First-principles data

Task: estimate the r2SCAN result for RuNi<sub>2</sub>Ta (space group P4/mmm) (partner: Ag(111), face: (1 1 1)).
Answer: work of adhesion W<sub>ad</sub> on Ag(111) (r2SCAN) 2.43 J/m2

Q: What does r2SCAN give for Ni<sub>2</sub>WTa<sub>3</sub>N (space group Fd-3m) (partner: Ag(111))?
A: The work of adhesion W<sub>ad</sub> on Ag(111) (r2SCAN) is 2.86 J/m2.